{"formula": "α-cristobalite SiO2(101) with 4.9 single silanols per nm²", "case": "reaction O-H* + CrO2Cl2 → O-CrO2Cl* + HCl (first ligand exchange), 1.63 nm² cell", "xc": "transition-state theory on HSE06-D3(BJ)//r²SCAN+rVV10", "remark": "r2SCAN+rVV10 missed its lab check on barriers", "log10 k (s⁻¹) for barrier crossing from the adsorbed state, 300 °C": 5.8, "log10 k (s⁻¹) for barrier crossing from the adsorbed state, 400 °C": 6.6}